DFT results

Q: What does r2SCAN+DMFT at 600 K with J = 0.89 eV and a fixed double counting, paramagnetic give for Ti15MnC8 (R3m) (j: 0.89, double counting: fixed, bands: r2scan, kelvin: 600)?
A: The DMFT bandgap E_g in the PM phase is 0.0 eV, the mass enhancement m*/m from DFT+DMFT is 1.34, the largest long-lived local moment along one axis in paramagnetic DMFT is 1.08 μ_B and the largest DMFT instantaneous local moment m_inst along the spin quantisation axis is 2.29 μ_B.

Task: estimate the DD-r2SCANH with spin-orbit coupling result for NaNbO3 (P6_3/mmc).
Answer: theoretical energy band gap 4.1 eV
In experiments on NaNbO3 (Pbcm), the band gap is 3.28 eV (approximate).

Q: What does r2SCAN give for Li2Pt5Al (Pbam)?
A: The negative of the reaction energy for N2 uptake is 1.68 eV per molecule and the N2 mass uptake (step 1) is 1.4 %.

Q: What does r2SCAN give for the (111) facet of NaCaAs (F-43m) (remark: may be polar)?
A: The surface formation energy is 0.6 J/m².

Task: estimate the r2SCAN result for Sr2Cu3Co2N3 (P4/nmm).
Answer: V/N 15 A^3/atom

Q: What does HSE06 give for LiMnSiO4 (Pc)?
A: The formation energy per atom is -2.3 eV/atom.

Q: What does r2SCAN+rVV10 give for TiAuP (Pnma)?
A: The net magnetization is 0.0 μB per atom.

Q: What does r2SCAN, with a whole hole give for TiNb2Mn4Al (P4/mmm) (element: Al, hole: whole) (remark: may be 1 to 2 eV off in a magnet with no gap)?
A: The position of the first maximum in the first derivative of the full-core-hole Al K-edge XAS spectrum is 1558.8 eV, the position of the lowest-energy peak in the aluminum K-edge X-ray absorption spectrum calculated with a full 1s core hole is 1566.2 eV and the energy of the strongest Al K-edge peak (full core hole) is 1566.2 eV.